Computed values

compound  case  theory  remark  ¹⁷O C_Q [MHz]
a-InGaZnO4 obtained at a quenching rate of 3 K ps⁻¹  O atom (bonded to 2 In and 2 Zn; 2.83 Å from the defect) at interstitial H (charge +1; as a hydroxyl; nearest metals Zn at 2.3 Å, Ga at 2.4 Å, In at 2.5 Å, In at 2.8 Å and Zn at 3.0 Å)  LAK on r2SCAN geometries  such values missed their lab check; a learned potential made the glass; includes a lasting rearrangement of the glass; the sign means little, as η is near 1  -2.35